Computed values

| Formula | System | Theory | Substitution energy [eV] |
|---|---|---|---|
| B2 MnNi | lithium-for-manganese substitution, 1 in 16 | DFT-PBEsol | -0.25 |